Formula; System; Theory; Remark; Result
borosilicate glass with a 4:15 molar ratio of boron to silicon (model composition Si₃₀B₈O₇₂); reaction B-O + HF → B-F + H-O of one molecule with one B-O bond, for one 1.37 Å B–O bond chosen for a low-energy transition state, attacked B bonded to 3 O, leaving O bonded to 1 B and 1 Si with a bond angle of 125°; r²SCAN on r²SCAN+rVV10 geometries; "the same calculation in r2SCAN+rVV10 missed its lab check on reaction energies; the glass is a bond-switching model; the attacked bond doesn't fully break"; E(product) − E(empty glass) − E(free molecule) -0.34 eV
ring-opening step cyclo[CH(O)CHCHCHCH]* -> CHCHCHCHCHO* on the Rh(111) surface; -; optB88-vdW//rev-vdW-DF2; not checked against measurements; energy of reaction with all species adsorbed separately -0.37 eV
MoO₂Cl₂(a) + SiH₃(a) → MoO₂Cl(a) + SiH₃Cl(a) on a Mo(110) surface; -; r²SCAN+rVV10//rev-vdW-DF2; this method puts whole depositions too far uphill; energy of reaction with all species adsorbed separately 0.61 eV
MoCl_ads + H_ads -> Mo_ads + HCl_ads on t-MoSi₂(112) (Si-terminated); -; RPBE//rev-vdW-DF2; this method puts whole depositions too far uphill; energy of reaction with all species adsorbed separately 2.35 eV
Ru(0001) (clean surface); "reaction Et2S → C4H9S* + H* (by C-H scission; Et2S = diethyl sulfide), 1.01 nm² surface unit cell"; r²SCAN+rVV10; not checked against measurements; ΔEr for forming the adsorbed products from the non-interacting reactants, with the surface annealed -2.79 eV
amorphous Al₂O₃ surface bearing 7.2 OH groups per nm²; reaction SiMe3(NMe2) → SiMe3* + NMe2* (SiMe3(NMe2) = (dimethylamino)trimethylsilane), 1.11 nm² surface unit cell; rev-vdW-DF2//r²SCAN+rVV10; "not checked against measurements; one patch of a glass that a learned potential made; the slab has a lower form"; E(adsorbed products) − E(separated reactants) 0.08 eV
methylated amorphous SiO2 (a model of SiOCH), with 2.8 Si-CH3 and 1.4 OH per nm², carrying the product of O-H* + Ru(C6H6)(chd) → O-Ru(C6H6)(chd·H)*; reaction Ru(C6H6)(chd·H)* + H2 → RuH(C6H6)* + chd·H2, 1.45 nm² surface unit cell; ωB97M-V//r²SCAN+rVV10; "not checked against measurements; one patch of a glass that a learned potential made; the slab may have a lower form"; "E(adsorbed products) − E(separated reactants) -0.59 eV; ΔEr for non-interacting reactants going to non-interacting products 0.81 eV; annealed-surface reaction energy, separated reactants to separated products 0.55 eV; ΔE_des (gaseous product) 1.41 eV"
breakdown of SiI(CH₃)₃ already adsorbed on copper (111) into SiI(CH₃)₂* and CH₃*; -; rev-vdW-DF2; "not checked against measurements; an adsorbate has partly split"; energy of reaction with all species adsorbed separately 0.25 eV
amorphous Ta₂O₅ surface bearing 4.7 OH groups per nm²; "reaction MoCl5 → MoCl4* + Cl* at a full inhibitor layer of ethanol (bound by EtOH + OH* → C2H5O* + H2O; 4.7 per nm²), less one molecule per cell,, 1.27 nm² surface unit cell"; rev-vdW-DF2//r²SCAN+rVV10; "not checked against measurements; one patch of a glass that a learned potential made; other bonds change too; the slab has a lower form"; E(adsorbed products) − E(separated reactants) -0.07 eV
clean iridium (111) surface; reaction SiHMe3 → SiMe3* + H* (dissociative adsorption), surface cell area 1.02 nm²; RPBE//r²SCAN+rVV10; not checked against measurements; "reaction energy relative to the separated reactants -0.40 eV; reaction energy at the most stable site found, from separated reactants to product -0.46 eV"
Cl-terminated Si(100)-(2×1), one Cl per dimer atom; "etch step (*Si)SiCl3 + *Si-Cl → *Si-*Si + SiCl4(g), where the two that stay were already bonded before the step (SiCl4 leaving, with a neighbour's Cl; once the site has reacted with 2 HCl), surface unit cell of 1.18 nm²"; RPBE//r²SCAN+rVV10; "r2SCAN+rVV10 missed its lab check on desorption; includes the strain of a crowded layer"; "reaction energy with the separated products as the final state -0.89 eV; energy to desorb the gaseous product -0.44 eV"
the reaction SiBr2CH3* → SiBrCH3* + Br* on W(110); -; RPBE//rev-vdW-DF2; not checked against measurements; energy of reaction with all species adsorbed separately 1.99 eV
otherwise H-passivated Ge(110) surface; "reaction GeH2(g) → GeH2* (addition to dangling bonds; the Ge atom bridges the two sites) at two bonded surface atoms (bare Ge and bare Ge), surface cell area 1.36 nm²"; HSE06-D3(BJ)//r²SCAN+rVV10; not checked against measurements; reaction energy relative to the separated reactants -2.26 eV
fragmentation of surface-bound Mo(NH₃)F₂ into surface-bound MoF₂ and NH₃ on the (001) face of beta-Mo₂N terminated by molybdenum and nitrogen; -; rev-vdW-DF2; "this method puts whole depositions too far uphill; the program warned about an electronic state"; energy of reaction with all species adsorbed separately -0.03 eV
the reaction cyclo[C(CH2CH3)CH2CH2CHCH]* → EtCpH* + H* on Ni(111); EtCpH: 1-ethylcyclopentadiene; r²SCAN+rVV10//rev-vdW-DF2; not checked against measurements; energy of reaction with all species adsorbed separately -0.28 eV
a-Si₃N₄ with 4.3 NH₂/nm² and 4.3 NH/nm²; "reaction [C2H3O2]* + HfCpCl3 → Cl* + [C2H3O2]Hf(C5H5)Cl2 (HfCpCl3 = trichloro(cyclopentadienyl)hafnium) at a full inhibitor layer of acetic acid (bound by AcOH + NH2* → C2H3O2* + NH3; 4.3 per nm²), 1.16 nm² surface unit cell"; r²SCAN+rVV10; "not checked against measurements; its edge-sharing tetrahedra may be unusually reactive; one patch of a glass that a learned potential made; the slab has a lower form"; ΔEr for non-interacting reactants going to non-interacting products 0.24 eV
bare C54-TiSi2(001); reaction Mo(MeCp)(CO)2(NO) → O* + C8H7MoNO2* (Mo(MeCp)(CO)2(NO) = dicarbonyl(methylcyclopentadienyl)(nitrosyl)molybdenum), 1.57 nm² cell; optB88-vdW//r²SCAN+rVV10; "not checked against measurements; other bonds change too; the slab has a lower form"; ΔEr for forming the adsorbed products from the non-interacting reactants, with the surface annealed -6.89 eV
bare TiN(100); "reaction MoO2Cl2 → MoO2Cl2* (between the inhibitors) at a full inhibitor layer of acetylacetone (enol) (bound by Hacac → C5H7O2* + ½ H2; 3.4 per nm²), less one molecule per cell,, 1.78 nm² cell"; rev-vdW-DF2//r²SCAN+rVV10; not checked against measurements; E(adsorbed products) − E(separated reactants) -3.57 eV
elementary step Si₂Cl₆_ad → 2 SiCl₃_ad on Si-terminated NiSi₂(111); -; RPBE//rev-vdW-DF2; not checked against measurements; energy of reaction with all species adsorbed separately -0.98 eV
surface reaction SiH₂I₂* → SiH₂I* + I* on the Si-terminated PtSi(011) surface (axes b < a < c); -; r²SCAN+rVV10//rev-vdW-DF2; not checked against measurements; energy of reaction with all species adsorbed separately -1.73 eV
Si-rich a-SiN:H with 13 at.% H (Si₅₂N₅₆H₁₆ model); reaction Si-N + H2 → Si-H + H-N of one molecule with one Si-N bond, representative scissile bond of 1.75 Å, attacked Si center 4-fold coordinated by N, departing N 3-fold by Si, angled 125° and 127° from that bond; rev-vdW-DF2 on r²SCAN+rVV10 geometries; "the same calculation in r2SCAN+rVV10 missed its lab check on reaction energies; the glass is a bond-switching model"; E(product) − E(empty glass) − E(free molecule) 1.08 eV
hydroxylated monoclinic ZrO2(-111), with 4.5 bridging OH per nm²; "reaction O-H* + O-Zr(C5H5)(NMe2)2* → (O)2Zr(C5H5)(NMe2)* + HNMe2 (later ligand exchange; following O-H* + ZrCp(NMe2)3 → O-Zr(C5H5)(NMe2)2* + HNMe2; the grafted Zr is bonded to two O of the surface), 1.33 nm² cell"; ωB97M-V//r²SCAN+rVV10; "not checked against measurements; may be largely strain"; "energy change of reaction, final state = separated products 0.74 eV; pre-desorption reaction energy (to adsorbed products) 0.14 eV; desorption energy of the volatile product 0.60 eV"
the reaction CH3N(CH)CH2* → CH3N(C)CH2* + H* on Ni-terminated δ-Ni2Si(100) (axes b < a < c); -; rev-vdW-DF2; not checked against measurements; energy of reaction with all species adsorbed separately 0.61 eV
splitting of chemisorbed CH₃CHCHC into adsorbed CH₂CHCHC and a hydrogen adatom on Si-terminated CoSi₂(111); -; rev-vdW-DF2; not checked against measurements; energy of reaction with all species adsorbed separately 0.33 eV